Calculated properties

[r2SCAN+U] CeCoInCl6 (cerium cobalt indium chloride) (Pnn2): net spin moment = 0.00 Bohr magnetons per atom
[GGA-PBEsol] Cu-Au-Sn compound Cu2AuSn (Pmmn), (001) face: surface formation energy = 0.85 J/m²
[r2SCAN+rVV10] MgSi7As2 (I-4m2): ρ = 2.89 g/cc, decomposition energy ΔE_d (compound minus competing phases) = 43 meV/atom, cohesive energy (E_coh) = 4.29 eV per atom
[r²SCAN] ScCoNi4 (F-43m): ρ = 7.63 g/cc, decomposition energy ΔE_d (compound minus competing phases) = 64 meV/atom, cohesive energy (E_coh) = 4.77 eV per atom, total density of states (TDOS) at E_F = 0.78 per eV per atom
[r2SCAN+rVV10] InGaSe (indium gallium selenide) (P3m1): ρ = 5.69 g/cc, decomposition energy ΔE_d (compound minus competing phases) = 140 meV/atom, cohesive energy (E_coh) = 3.10 eV per atom, total density of states (TDOS) at E_F = 0.33 per eV per atom
[r2SCANh] Cs9In5Si7O26 (P1): calculated energy gap = 1.84 eV
[r²SCAN] Y2Pt3Si (R-3m): mean atomic volume = 18.0 A^3/atom
[r²SCAN] Y-Mg-Fe compound YMgFe2 (R3m): ΔE_f = 0.18 eV per atom